Simulation summary

According to MACE-MPA-0 (machine-learned potential), the orthorhombic PdZn5 (0 1 0) surface (Amm2, No. 38) (5.6-Å-thick slab) has a surface energy per unit area of 0.78 J m⁻².
At the GGA-PBEsol level, the rhombohedral CaYSeS (11-20) surface (R3m, No. 160) (4.0-Å-thick slab) shows a surface energy per unit area of 0.97 J m⁻².
According to DFT-LDA, the orthorhombic Hf2CuSi4 (0 0 1) surface (Cmcm, No. 63) (3.6-Å-thick slab) (remark: doubtful: it includes the strain energy of another functional's geometry) has a surface energy per unit area of 2.13 J m⁻².
According to GAM, the hexagonal RbScTe2 (11-20) surface (P63/mmc, No. 194) (6.4-Å-thick slab) (remark: doubtful: it includes the strain energy of another functional's geometry) has a surface energy per unit area of 0.26 J m⁻².
According to MACE-MPA-0 (machine-learned potential), the corundum-type indium sulphide (11-20) surface (9.9-Å-thick slab) has a surface energy per unit area of 0.40 J m⁻².
At the GGA-PBEsol level, the tetragonal Ti3WRu2 (1 1 0) surface (P4/mmm, No. 123) (8.7-Å-thick slab) shows a surface energy per unit area of 2.87 J m⁻².
At the N12 level, the trigonal ordered Hg0.25Zn0.75Se (11-20) surface (P3m1, No. 156) (10.1-Å-thick slab) (remark: doubtful: it includes the strain energy of another functional's geometry) shows a surface energy per unit area of 0.14 J m⁻².
At the r²SCAN+SOC level, the tetragonal ZrTaIr2 (1 1 0) surface (P4/mmm, No. 123) (6.3-Å-thick slab) shows a surface energy per unit area of 2.33 J m⁻².
At the vdW-DF-C09 level, the monoclinic LiBaGaP2 (1 1 0) surface (C2/m, No. 12) (7.6-Å-thick slab) (remark: doubtful: it includes the strain energy of another functional's geometry) shows a surface energy per unit area of 1.17 J m⁻².
According to r²SCAN, the trigonal ScAgSe2 (10-10) surface (P-3m1, No. 164) (6.7-Å-thick slab) has a surface energy per unit area of 0.56 J m⁻².
According to HISS, the rhombohedral CaHgBr2 (11-20) surface (R-3m, No. 166) (10.4-Å-thick slab) (remark: doubtful: it includes the strain energy of another functional's geometry) has a surface energy per unit area of 0.18 J m⁻².
At the r²SCAN+D3(BJ) level, the hcp elemental silver (10-11) surface (P63/mmc, No. 194) (10.9-Å-thick slab) shows a surface energy per unit area of 1.33 J m⁻². As measured, Ag (Fm-3m) has a mean surface energy of 1.14 J/m².
According to PET-OMAD-S (machine-learned potential), the tetragonal Y5GeTe4 (0 0 1) surface (I4/m, No. 87) (12.0-Å-thick slab) has a surface energy per unit area of 0.48 J m⁻².
At the PET-OMAD-S (machine-learned potential) level, the tetragonal Pt5Au (1 1 0) surface (P4/mmm, No. 123) (9.9-Å-thick slab) shows a surface energy per unit area of 1.91 J m⁻².
According to GGA-PBEsol, the (0 1 0) surface of orthorhombic titanium monoaluminide (TiAl) (Pmma, No. 51) (5.8-Å-thick slab) has a surface energy per unit area of 1.75 J m⁻².
At the HSE level, the (0 1 0) surface of orthorhombic lithium metazirconate (Li2ZrO3) (Cmmm, No. 65) (9.5-Å-thick slab) shows a surface energy per unit area of 0.58 J m⁻².
At the r²SCAN level, the tetragonal Fe3AlSi2 (1 1 0) surface (P4/mmm, No. 123) (7.8-Å-thick slab) shows a surface energy per unit area of 2.06 J m⁻².
At the r²SCAN+D3(BJ)-ATM level, the orthorhombic Ca2Cu2Ga (1 0 0) surface (Immm, No. 71) (6.3-Å-thick slab) shows a surface energy per unit area of 1.08 J m⁻².
According to PET-OMAD-S (machine-learned potential), the monoclinic Ba8Au2P (1 0 0) surface (C2/m, No. 12) (19.9-Å-thick slab) has a surface energy per unit area of 0.11 J m⁻².
At the PET-OMat-S (machine-learned potential) level, the (100) surface of InGa4P2As3 (I-4m2) (4.0 Å film) shows a surface energy per unit area of 0.47 J m⁻².
According to PET-OMat-S (machine-learned potential), the tetragonal Y4RuPt3 (1 1 0) surface (P4/mmm, No. 123) (9.7-Å-thick slab) has a surface energy per unit area of 1.08 J m⁻².
According to PET-OMAD-S (machine-learned potential), the (010) surface of RbNa4I5 (C2/m) (6.9 Å film) has a surface energy per unit area of 0.20 J m⁻².
According to DFT-LDA, the (11-20) surface of IrRhZn4Si2 (P-6m2) (8.1 Å film) (remark: doubtful: it includes the strain energy of another functional's geometry) has a surface energy per unit area of 1.92 J m⁻².
At the r²SCAN+D3(BJ) level, the hexagonal Mg3PtGa3Ge2 (10-10) surface (P-62m, No. 189) (17.5-Å-thick slab) shows a surface energy per unit area of 1.07 J m⁻².